Calculations on AsAuGe [C2] with HSE06 yield a computed least direct gap of 0.77 eV. With PBE, we obtain for CoGe2Ta5 [I4/mcm] an energy of formation of -0.34 eV/atom.